| crystal | functional | remark | result |
|---|---|---|---|
| Fm-3m Pb(111) on R-3 ZnTiO3(0001), fit 3 | r2SCAN+rVV10 with HSE06 band edges | this method failed a lab check: a barrier's change between two metals on one substrate | n-SBH 1.75 eV; p-SBH 3.01 eV |
| Ir(111)–Sr-terminated SrSnO3(010) interface | r2SCAN+rVV10 with HSE06 band edges | - | n-SBH 1.17 eV |
| BeSe(110) contacted by CuAl(11-2) | r2SCAN+rVV10 with HSE06 band edges | this method failed a lab check: a barrier's change between two metals on one substrate | n-SBH 1.54 eV; p-SBH 1.79 eV |
| P63/mmc NbSe2(0001) on P63/mmc BN(0001) | r2SCAN+rVV10 with HSE06 band edges | this method failed a lab check: a barrier's change between two metals on one substrate | n-SBH 4.41 eV; p-SBH 1.10 eV |
| NbBO4(110) contacted by HoAs(100) | r2SCAN+rVV10 with HSE06 band edges | this method failed a lab check: a barrier's change between two metals on one substrate; 4f levels left out | n-SBH 0.452 eV; p-SBH 3.85 eV |
| interface between a-Ta0.7Sc0.3O1.6N0.4 and GaN | r2SCAN with hybrid band edges | a learned potential made the glass; this method failed a lab check: barrier for electrons | conduction-band offset ΔE_c (Ta0.7Sc0.3O1.6N0.4 relative to GaN) 1.18 eV |
| Cu2HgSiSe4(110) contacted by Zr(10-10) | r2SCAN+rVV10 with HSE06 band edges | this method failed a lab check: a barrier's change between two metals on one substrate | n-SBH -0.169 eV; p-SBH 1.21 eV |
| W(110) on MgTiO3(0001) (ilmenite structure) | r2SCAN+rVV10 with HSE06 band edges | - | n-SBH 0.496 eV |
| BaS(100) contacted by hexagonal C(0001) | r2SCAN+rVV10 with HSE06 band edges | this method failed a lab check: a barrier's change between two metals on one substrate | n-SBH 2.52 eV; p-SBH 0.548 eV |
| ScAlCO(01-12) contacted by Al(100) | r2SCAN+rVV10 with HSE06 band edges | this method failed a lab check: a barrier's change between two metals on one substrate | n-SBH 0.504 eV; p-SBH 0.665 eV |
| BaAl2O4(0001) contacted by PdTe2(0001) | r2SCAN+rVV10 with HSE06 band edges | this method failed a lab check: a barrier's change between two metals on one substrate | n-SBH 3.52 eV; p-SBH 2.11 eV |
| Sb(0001)–SrO(110) interface | r2SCAN+rVV10 with HSE06 band edges | - | n-SBH 1.81 eV |